Simulation summary

formula & symmetry & functional & result \\
\hline
Na2BaAgH5 & I4/mcm & DFT-r2SCAN & energy above competing phases 2 meV/atom \\
trigonal KLaCu2Sb2 & P-3m1 & DFT-r2SCAN & energy above competing phases 2 meV/atom; states at Fermi level 0.17 per eV per atom \\
cubic Ba2RhTaO6 & Fm-3m & DFT-r2SCAN & energy above competing phases 17 meV/atom \\
tetragonal NiThN2 & I4/mcm & DFT-r2SCAN & energy above competing phases 11 meV/atom; states at Fermi level 0.23 per eV per atom \\